DFT results

Compound & Symmetry & Case & Theory & Remark & Result & experiment \\
\hline
MgV$_2$Si$_{21}$O$_{48}$ & C2 & - & r2SCAN+rVV10 & - & hole self-trapping energy 1.10 eV; depth of the in-gap state of the self-trapped hole 2.32 eV & - \\
Ni$_3$V$_2$O$_8$ & P4$_3$32 & (100) facet & r2SCAN & - & ionization energy 6.25 eV & - \\
LaGaSe$_3$ & Pnma & elements: metals & r2SCAN & - & energy cost of the most favourable interchange of two atoms of different species 2.04 eV & - \\
RhZnSb & F$\bar{4}$3m & (211) facet & r2SCAN+rVV10 & perhaps lowered by a distortion & γ$_{surf}$ 1.28 J/m2 & - \\
Ga$_2$Nb$_5$N$_4$ & P$\bar{6}$m2 & no spin & r2SCAN & - & enthalpy of formation -0.99 eV per atom & - \\
Mn$_2$Os$_3$Si & I4/mmm & (116) facet & r2SCAN & - & work function 4.86 eV & - \\
Li$_4$ScHf$_2$N$_5$ & P2$_1$/m & neutral nitrogen vacancy defect, N-rich & r2SCAN & - & E$_{form}$ 3.99 eV & - \\
millerite (NiS) & R3m & (11-20) surface, slab: large & the study of adsorption in BEEF-vdW (on RPBE's structures) & - & standard deviation of the hydrogen adsorption energy over the BEEF-vdW ensemble 0.11 eV; standard deviation of the sulfur adsorption energy over the BEEF-vdW ensemble 0.20 eV; BEEF-vdW ensemble uncertainty in the adsorption energy difference between H and S 0.25 eV & - \\
Cs$_3$K$_2$Mg$_4$F$_{13}$ & I4/mmm & - & r2SCAN+rVV10 & - & area-averaged γ of the equilibrium crystal shape (ECS) 0.34 J/m2; percentage of total facet area from the dominant form in the equilibrium morphology 60 %; flatness of the Wulff construction 2.98; elongation of the Wulff shape 1; formation energy at a particle size of 5 nm -3.472 eV per atom & - \\
Sn$_{12}$Ge$_{11}$TeO$_{48}$ & P$\bar{1}$ & - & B3LYP & - & theoretical E$_{gap}$ 1.97 eV & - \\
Hf3CoSi3 & Cmcm & - & r2SCAN & - & average formation energy E$_f$ for a vacancy set 2.64 eV & - \\
Chevrel-phase MgMo$_3$Se$_4$ & P$\bar{1}$ & selenium vacancy defect & r2SCAN, against HSE06's band edges & - & acceptor ionisation energy (E$_A$ − E$_V$) 1.24 eV; deepest defect level measured from the nearest band edge 0.68 eV & - \\
Y$_4$O$_4$NF & P$\bar{3}$m1 & - & r2SCAN+rVV10 & - & enthalpy of formation -3.52 eV per atom & - \\
Rh$_3$In$_5$GaTe & Fmm2 & (011) facet & r2SCAN & - & γ$_{surf}$ 0.86 J/m2 & - \\
Cu$_4$TiS$_4$ & I$\bar{4}$2m & - & HSE06 & - & enthalpy of formation -0.76 eV per atom & - \\
K$_4$W$_4$O$_{13}$ & Cmcm & - & r2SCAN & - & average volume per atom 13.2 Å³/atom & - \\
eta2-CuAl & - & - & r2SCAN & - & magnetic moment 0.00 μ_B/atom & - \\
carobbiite (KF) & - & - & r2SCAN, Reuss's bound at 300 K & - & B$_R$ (300 K, r2SCAN) 30.8 GPa & bulk modulus 30.5 GPa (NaCl structure, 298 K, adiabatic) \\
B7O2N5F2 & P21/m & - & r2SCAN+rVV10 & - & ρ$_{calc}$ 2.29 g/cm³; energy above the lowest-energy combination of other phases 29 meV per atom; atomisation energy per atom 6.62 eV per atom & - \\
NaCl-type ZrP & - & (100) facet & the study of adsorption in HSE06 (starting from r2SCAN's structures) & - & E$_{ads}$(H) from HSE06 0.42 eV; HSE06 adsorption energy of CO -0.73 eV; HSE06 adsorption energy difference E$_{ads}$(H) − E$_{ads}$(CO) 1.15 eV & - \\
TiV$_2$O$_7$ & C2/m & - & r2SCAN & - & average volume per atom 11.9 Å³/atom & - \\
CsLuSc$_2$Zr$_2$N$_6$ & P$\bar{3}$m1 & - & PBEsol & - & ρ$_{calc}$ 6.84 g/cm³; energy above the lowest-energy combination of other phases 54 meV per atom & - \\
V11S16 & P-1 & (001) surface & r2SCAN & - & γ$_{surf}$ 0.48 J/m2 & - \\
Mg$_6$O$_5$(O$_2$) & P4/mmm & - & r2SCAN & - & magnetic moment 0.00 μ_B/atom & - \\
Y$_{23}$Ir$_{20}$ & P$\bar{3}$m1 & - & r2SCAN & - & ρ$_{calc}$ 10.81 g/cm³; energy above the lowest-energy combination of other phases 28 meV per atom; atomisation energy per atom 6.36 eV per atom; electronic DOS g(E$_F$) 0.26 per eV per atom & - \\
CaCoAlO$_4$ & Pnma & - & r2SCAN & - & rigidity modulus 131 GPa; elastic modulus (E) 324 GPa & - \\
W$_4$C$_3$O$_2$ & R$\bar{3}$m & (11$\bar{2}$3) facet & r2SCAN & - & work function 4.77 eV & - \\
ordered GaSe$_{0.5}$S$_{0.5}$ & Pmn2$_1$ & - & r2SCAN+rVV10 & - & ρ$_{calc}$ 4.38 g/cm³; energy above the lowest-energy combination of other phases 88 meV per atom; atomisation energy per atom 3.60 eV per atom & - \\
TlPbCl$_3$ & Pnma & - & HSE06 & - & theoretical E$_g$^dir 3.49 eV & - \\
Ag$_2$Al$_2$Te$_3$S & C2 & - & r2SCAN+rVV10 & - & enthalpy of formation -0.50 eV per atom & - \\
HfTa$_3$Ni$_2$ & Fmm2 & - & r2SCAN & - & current spin polarisation (positive for majority spin) 0.00 %; smallest principal value of the plasma frequency tensor 3.22 eV; ħω_p (largest principal component) 3.69 eV; ρλ figure of merit 11.5 10⁻¹⁶ Ω m²; ρ × λ (best axis) 10.4 10⁻¹⁶ Ω m²; ρ$_{0λ}$ along the worst transport axis 13.5 10⁻¹⁶ Ω m² & - \\
RhTiVO$_6$ & P2$_1$ & - & r2SCAN & - & bulk modulus 163 GPa & - \\